{"compound": "hexagonal Au3Rh2Y3", "space_group": "P-62m, No. 189", "method": "PBEsol", "remark": "without LO-TO splitting", "highest optical phonon frequency at Γ [1/cm]": 195}
{"compound": "tetragonal GeRh2SiSr", "space_group": "P4/nmm, No. 129", "method": "PBEsol", "remark": "without LO-TO splitting", "highest optical phonon frequency at Γ [1/cm]": 378}
{"compound": "trigonal CuPdSn2", "space_group": "P-3m1, No. 164", "method": "MACE-MPA-0 (machine-learned potential)", "remark": "without LO-TO splitting", "highest optical phonon frequency at Γ [1/cm]": 198}
{"compound": "monoclinic Au3Cu2", "space_group": "C2/m, No. 12", "method": "PET-MAD-S 1.6 (machine-learned potential)", "remark": "without LO-TO splitting", "highest optical phonon frequency at Γ [1/cm]": 161}